crystal, case, theory, remark, result
a-LaO (atomic ratio La:O = 40:60), "Rh at the La position (RhLa), averaged over sites, Fermi level at the valence band maximum, referenced to fcc Rh and double-hcp La", r²SCAN, the same calculation in HSE06 failed its lab check; a learned potential made the glass, formation energy E^f[X^q] at q = +1 6.44 eV; formation energy E^f[X^q] at q = 0 7.46 eV; formation energy E^f[X^q] at q = -1 9.13 eV; formation energy E^f[X^q] at q = -2 11.39 eV
amorphous HfAl2O5, "Ga on Al's site, mean over sites, Fermi level at the valence band's top, against α-Ga and fcc Al", r²SCAN, the same calculation in HSE06 failed its lab check; a learned potential made the glass, formation energy E^f[X^q] at q = +1 2.89 eV; formation energy E^f[X^q] at q = 0 3.00 eV; formation energy E^f[X^q] at q = -1 7.55 eV; formation energy E^f[X^q] at q = -2 11.12 eV
amorphous Ta2O5, "Pt on Ta's site, mean over sites, Fermi level at the valence band's top, against fcc Pt and bcc Ta", r²SCAN, the same calculation in HSE06 failed its lab check; a learned potential made the glass, formation energy E^f[X^q] at q = 0 10.72 eV; formation energy E^f[X^q] at q = -1 11.67 eV; formation energy E^f[X^q] at q = -2 13.97 eV; formation energy E^f[X^q] at q = -3 16.09 eV; formation energy E^f[X^q] at q = -4 19.52 eV
a-SiO (atomic ratio Si:O = 33.3:66.7), "interstitial Ag atom (Ag_i), mean value across sites, Fermi level pinned to the valence band edge, Ag reservoir: fcc metal", r²SCAN, the same calculation in HSE06 failed its lab check; a learned potential made the glass; only 2 of 6 sites gave a value; a lower structure may be missing, formation energy E^f[X^q] at q = +2 -0.47 eV
a-HfO (atomic ratio Hf:O = 33.3:66.7), "interstitial N atom (N_i), mean across sites, Fermi energy at the valence band edge, with molecular N2 as the reference state", HSE, this method failed its lab check; a learned potential made the glass, formation energy E^f[X^q] at q = +1 1.15 eV; formation energy E^f[X^q] at q = 0 3.67 eV; formation energy E^f[X^q] at q = -1 6.14 eV; formation energy E^f[X^q] at q = -2 9.62 eV; formation energy E^f[X^q] at q = -3 12.22 eV
amorphous Y2O3, "Yb on Y's site, mean over sites, Fermi level at the valence band's top, against fcc Yb and hcp Y", r²SCAN, the same calculation in HSE06 failed its lab check; a learned potential made the glass; a lower structure may be missing, formation energy E^f[X^q] at q = +1 0.89 eV
a-Si3N4, "interstitial Na atom (Na_i), site average, Fermi energy at the valence-band edge, relative to body-centred cubic sodium", r²SCAN, the same calculation in HSE06 failed its lab check in oxides; a learned potential made the glass, formation energy E^f[X^q] at q = +1 -1.60 eV; formation energy E^f[X^q] at q = 0 0.51 eV
a-ZrAlO (atomic ratio Zr:Al:O = 18.2:18.2:63.6), "interstitial Li atom (Li_i), site average, Fermi energy at the valence-band edge, relative to body-centred cubic lithium", r²SCAN, the same calculation in HSE06 failed its lab check; a learned potential made the glass, formation energy E^f[X^q] at q = +1 -3.81 eV; formation energy E^f[X^q] at q = 0 -0.12 eV
a-HfSiO (atomic ratio Hf:Si:O = 16.7:16.7:66.7), "interstitial B atom (B_i), site average, Fermi energy at the valence-band edge, α-rhombohedral B reference", r²SCAN, the same calculation in HSE06 failed its lab check; a learned potential made the glass, formation energy E^f[X^q] at q = +3 -6.30 eV; formation energy E^f[X^q] at q = +2 -3.06 eV; formation energy E^f[X^q] at q = +1 -1.15 eV
amorphous ZrO2, "Be on Zr's site, mean over sites, Fermi level at the valence band's top, against hcp Be and ω-Zr", r²SCAN, the same calculation in HSE06 failed its lab check; a learned potential made the glass, formation energy E^f[X^q] at q = 0 6.95 eV; formation energy E^f[X^q] at q = -1 8.14 eV; formation energy E^f[X^q] at q = -2 8.50 eV
a-HfSiNO (atomic ratio Hf:Si:N:O = 18.2:18.2:18.2:45.5), "Ga at the Si position (GaSi), average over substitution sites, Fermi energy at Ev, relative to alpha-gallium and elemental silicon", r²SCAN, the same calculation in HSE06 failed its lab check in oxides; a learned potential made the glass, formation energy E^f[X^q] at q = 0 4.02 eV; formation energy E^f[X^q] at q = -1 4.42 eV; formation energy E^f[X^q] at q = -2 7.84 eV; formation energy E^f[X^q] at q = -3 10.90 eV